DFT results

[rev-vdW-DF2//r2SCAN+rVV10] hydroxylated α-Al2O3 substrate, (0001) face, bridging OH site density 15.3 nm⁻², reaction O-H* + Si2Cl6 → O-Si(SiCl3)Cl2* + HCl (first ligand exchange; SiCl3 = trichlorosilyl), surface cell area 1.37 nm² (remark: r2SCAN+rVV10 missed its lab check on barriers): transition-state energy relative to the separated reactants = 0.20 eV
[optB88-vdW//r2SCAN+rVV10] a-HfO2 with a surface OH coverage of 6.7 per nm², reaction [C4H10O3Si]H* + HfCp(NMe2)3 → [C4H10O3Si]Hf(C5H5)(NMe2)2* + HNMe2 (HfCp(NMe2)3 = (cyclopentadienyl)tris(dimethylamido)hafnium) at a full inhibitor layer of butyltrihydroxysilane (bound by Si(nBu)(OH)3 + OH* → SiC4H11O3* + H2O; 4.2 per nm²), 1.19 nm² surface unit cell (remark: not checked against measurements; from a constrained structure, not a true saddle; one patch of a glass that a learned potential made; the reference layer relaxed to a lower form): transition-state energy relative to the separated reactants = -0.47 eV, activation energy from the adsorbed state = 0.63 eV
[rev-vdW-DF2//r2SCAN+rVV10] amorphous SiO2 with 4.1 OH per nm², reaction O-H* + MoCl5 → O-MoCl4* + HCl at a full inhibitor layer of trimethoxy(propyl)silane (bound by Si(nPr)(OMe)3 + H* → SiC5H13O2* + CH4O; 2.8 per nm²), less one molecule per cell,, 1.45 nm² cell (remark: not checked against measurements; one patch of a glass that a learned potential made; the slab has a lower form): transition-state energy relative to the separated reactants = 0.07 eV, activation energy from the adsorbed state = 1.06 eV, shift of the transition-state energy by the inhibitor, inhibited less uninhibited surface, each at its best site = 0.37 eV, adsorbed-product state energy with respect to the isolated reactants = -0.14 eV, reaction energy including product desorption, relative to the separated reactants = 0.14 eV
[r2SCAN+rVV10] clean ruthenium (0001) surface, reaction Ru(chd)(CO)3 → Ru(chd)(CO)2* + CO* (Ru(chd)(CO)3 = tricarbonyl(1,3-cyclohexadiene)ruthenium) at a full inhibitor layer of trimethoxy(propyl)silane (bound by Si(nPr)(OMe)3 → SiC6H15O3* + ½ H2; 1.9 per nm²), 1.57 nm² surface unit cell (remark: not checked against measurements; the inhibitors move aside, over an unknown barrier; the top may be a constrained point on the way into the layer): transition-state energy relative to the separated reactants = 0.57 eV, shift of the transition-state energy by the inhibitor, inhibited less uninhibited surface, each at its best site = 4.63 eV
[optB88-vdW//r2SCAN+rVV10] amorphous WO3 with 4.1 OH/nm² (model of the native oxide on W), reaction Ru(tmm)(CO)3 → Ru(tmm)(CO)2* + CO (Ru(tmm)(CO)3 = tricarbonyl(trimethylenemethane)ruthenium) at a full inhibitor layer of acetic acid (bound by AcOH + OH* → C2H3O2* + H2O; 3.4 per nm²), 1.46 nm² surface unit cell (remark: not checked against measurements; from a constrained structure, not a true saddle; one patch of a glass that a learned potential made): transition-state energy relative to the separated reactants = 0.67 eV, activation energy from the adsorbed state = 1.64 eV, shift of the transition-state energy by the inhibitor, inhibited less uninhibited surface, each at its best site = -0.07 eV
[optB88-vdW//r2SCAN+rVV10] bare W(110), reaction HfCl4 → HfCl3* + Cl* at a full inhibitor layer of isopropanol (bound by iPrOH → C3H7O* + ½ H2; 4.0 per nm²), 1.48 nm² cell (remark: not checked against measurements; the inhibitors move aside, over an unknown barrier; the top may be a constrained point on the way into the layer): transition-state energy relative to the separated reactants = 0.51 eV, shift of the transition-state energy by the inhibitor, inhibited less uninhibited surface, each at its best site = 2.96 eV
[r2SCAN+rVV10] clean molybdenum (110) surface, reaction [C6H5N]H* + Hf(NMe2)4 → [C6H5N]Hf(NMe2)3* + HNMe2 (Hf(NMe2)4 = tetrakis(dimethylamido)hafnium) at a full inhibitor layer of aniline (bound by aniline → C6H6N* + ½ H2; 2.6 per nm²), 1.54 nm² surface unit cell (remark: not checked against measurements): transition-state energy relative to the separated reactants = 0.53 eV, activation energy from the adsorbed state = 1.43 eV, adsorbed-product state energy with respect to the isolated reactants = -0.69 eV, reaction energy including product desorption, relative to the separated reactants = -0.39 eV
[rev-vdW-DF2 on r2SCAN+rVV10 geometries] amorphous Si40C44H60 (SiC:H, [H] = 42 at.%), reaction Si-C + H2O → Si-OH + H-C of one molecule with one Si-C bond, single typical site, bond length 1.88 Å, first shell of target Si: 4 C, of leaving C: 2 H and 2 Si, angles to the bond at C: 107°, 108°, 111° (remark: barely checked against measurements; the glass is a bond-switching model; probably about 0.2 eV too low, to judge by coupled cluster on molecules): energy of the transition state with respect to the separated reactants (free molecule and glass) = 2.47 eV, E_act with respect to the molecule's most favorable state next to the bond = 2.85 eV
[r2SCAN on r2SCAN+rVV10 geometries] amorphous SiOCN (hydrogen content 11 at.%, cell composition Si40O40N18C10H14), reaction Si-O + H2O → Si-OH + H-O of one molecule with one Si-O bond, single representative site, bond length 1.66 Å, bond angle 120° at the leaving O, nearest neighbors 2 O, 1 N and 1 C for the attacked Si and 2 Si for the leaving O (remark: barely checked against measurements; the glass is a bond-switching model; probably about 0.2 eV too low, to judge by coupled cluster on molecules; the attacked bond doesn't fully break): energy of the transition state with respect to the separated reactants (free molecule and glass) = 1.70 eV, E_act with respect to the molecule's most favorable state next to the bond = 2.01 eV
[r2SCAN+rVV10] a-Si2N2O, reaction Si-O + HCl → Si-Cl + H-O of one molecule with one Si-O bond, local geometry of one site picked for low-energy transition and final states: 1.63 Å bond from the attacked Si (3 O and 1 N ligands) to the leaving O (bound to 2 Si, 120° apart) (remark: barely checked against measurements; a learned potential made the glass; probably about 0.2 eV too low, to judge by coupled cluster on molecules; the attacked bond doesn't fully break): energy of the transition state with respect to the separated reactants (free molecule and glass) = 0.33 eV, E_act with respect to the molecule's most favorable state next to the bond = 0.39 eV
[ωB97M-V//r2SCAN+rVV10] amorphous Si3N4 with 4.3 NH2 and 4.3 NH per nm², carrying the product of N-H* + Ru(EtCp)(dmpd) → N-Ru(EtCp)* + Hdmpd, reaction Ru(EtCp)* + H2 → RuH* + EtCpH, 1.16 nm² surface unit cell (remark: not checked against measurements; a lower path may exist; its edge-sharing tetrahedra may be unusually reactive; one patch of a glass that a learned potential made; the precursor's own reaction is doubtful; the reference surface relaxed to a lower form; the slab has a lower form; the surface rearranged as it relaxed): transition-state energy relative to the separated reactants = 0.78 eV
[optB88-vdW//r2SCAN+rVV10] a-TiO2 with a surface OH coverage of 4.1 per nm², reaction [C6H5N]H* + Ru(EtCp)2 → [C6H5N]Ru(EtCp)* + EtCpH (Ru(EtCp)2 = bis(ethylcyclopentadienyl)ruthenium) at a full inhibitor layer of aniline (bound by aniline + OH* → C6H6N* + H2O; 2.7 per nm²), 1.46 nm² surface unit cell (remark: not checked against measurements; an unconfirmed saddle; one patch of a glass that a learned potential made): transition-state energy relative to the separated reactants = 0.98 eV, activation energy from the adsorbed state = 2.42 eV